Calculations on LaYCo (Immm) with HSE06 hybrid DFT yield a Hill shear modulus of 18.30 GPa, a Young's modulus (Voigt–Reuss–Hill average) of 48.04 GPa, a Poisson's ratio from the Hill-averaged bulk and shear moduli of 0.312, a polycrystalline longitudinal sound velocity of 3.324 km/s, a shear sound speed (polycrystalline) of 1.737 km/s and a Debye temperature (elastic) of 194.9 K.
With DFT (PBEsol), we obtain for monoclinic NiP2 (C2/c) a Hill shear modulus of 71.69 GPa, a Young's modulus (Voigt–Reuss–Hill average) of 179.7 GPa, a Poisson's ratio from the Hill-averaged bulk and shear moduli of 0.253, a polycrystalline longitudinal sound velocity of 6.794 km/s and a shear sound speed (polycrystalline) of 3.905 km/s.
With MACE-MPA-0 (machine-learned potential), we obtain for Co6Zn3SnPb2 (Immm) a Hill shear modulus of 45.59 GPa, a Young's modulus (Voigt–Reuss–Hill average) of 122.6 GPa, a Γ-point frequency of the computational cell's topmost phonon branch of 210.1 cm^-1, a ΔE_mix vs. Fm-3m Co2ZnSn and Fm-3m Co2ZnPb of -0.421 meV per atom, a Poisson's ratio from the Hill-averaged bulk and shear moduli of 0.344 and a polycrystalline longitudinal sound velocity of 4.244 km/s.
Calculations on MgZr2Ta (Cmmm) with PET-MAD-S 1.6 (machine-learned potential) yield a Hill shear modulus of 33.76 GPa, a Young's modulus (Voigt–Reuss–Hill average) of 88.53 GPa, a Poisson's ratio from the Hill-averaged bulk and shear moduli of 0.311, a polycrystalline longitudinal sound velocity of 4.068 km/s, a shear sound speed (polycrystalline) of 2.130 km/s and a Debye temperature (elastic) of 254.6 K.
With MACE-MPA-0 (machine-learned potential), we obtain for Y2TeH4 (R-3m) a Hill shear modulus of 52.44 GPa, a Young's modulus (Voigt–Reuss–Hill average) of 127.7 GPa, an elastic tensor component C11 of 161.1 GPa, an elastic tensor component C12 of 40.63 GPa, an elastic tensor component C13 of 27.33 GPa and an elastic tensor component C33 of 166.6 GPa.
Calculations on NaC2N2Br (C2/m) with DFT (PBEsol) yield a Hill shear modulus of 7.63 GPa, a Young's modulus (Voigt–Reuss–Hill average) of 20.08 GPa, a Poisson's ratio from the Hill-averaged bulk and shear moduli of 0.316, a polycrystalline longitudinal sound velocity of 3.476 km/s and a shear sound speed (polycrystalline) of 1.805 km/s.
Calculations on NaAg2AlCl6 (R3) with PET-OMat-S (machine-learned potential) yield a Hill shear modulus of 9.03 GPa, a Young's modulus (Voigt–Reuss–Hill average) of 24.50 GPa, an elastic tensor component C11 of 46.94 GPa, an elastic tensor component C12 of 27.67 GPa, an elastic tensor component C13 of 18.17 GPa and an elastic tensor component C33 of 38.49 GPa.
With DFT (PBEsol), we obtain for Cs2CaMnBr6 (P-3m1) a Hill shear modulus of 4.36 GPa, a Young's modulus (Voigt–Reuss–Hill average) of 11.58 GPa, an elastic tensor component C11 of 23.61 GPa, an elastic tensor component C12 of 7.86 GPa, an elastic tensor component C13 of 2.63 GPa and an elastic tensor component C33 of 27.82 GPa.